First-principles data

GGA-PBEsol gives ordered Sn0.125Si0.875 (Cmm2, no. 35) a calculated band gap of 0.00 eV.
GGA-PBEsol gives BaRhAu2 (R-3m, no. 166) a volume of 24.4 Å³/atom.
TASK predicts that FrKCl2 (R-3m, no. 166) (remark: doubtful) has a hole mass (harmonic mean over directions) of 2.105 m_e.
MACE-MPA-0 (machine-learned potential) predicts that NiAuSn2 (P-3m1) has a formation energy of -0.23 eV/atom.
HSE06 predicts that ZrOsSn (P-62m) has a volume of 19.1 Å³/atom.
GGA-PBEsol gives Sc2GaN3 (Pmmm, no. 47) a lowest optical phonon at the zone centre (negative if imaginary) of -82.30 cm⁻¹.
r2SCAN+D3(BJ) gives orthorhombic copper(II) telluride (under biaxial strain of +4.5% in the (001) plane, other dimensions fixed) (remark: without LO-TO splitting) a highest zone-center phonon of 178 cm-1.
r²SCAN gives ordered Mg0.2Cd0.2Zn0.6Se (R3m, no. 160) a calculated band gap of 1.53 eV.
HSE03 gives ordered ZnPbAs0.5PSb0.5 (C2, no. 5) a volume of 26.9 Å³/atom.
r²SCAN gives Ti6PdAs2 (P-62m, no. 189) a resistivity from phonons at 300 K (in the basal plane) of 119.4 μΩ cm, a resistivity from phonons at 300 K (along c) of 31.13 μΩ cm, an electron-phonon coupling constant λ of 0.507 and an electrons' mean free path at 300 K of 2.625 nm.
PET-OMat-S (machine-learned potential) predicts that beta-zirconium monosilicide (under uniaxial strain of -1.2% in the [010] direction) (remark: without LO-TO splitting) has a highest zone-center phonon of 386 cm-1.
HISS gives Tl2H2I3Br (Fmm2) (+0.5% biaxial strain in the (001) plane) a calculated band gap of 3.00 eV.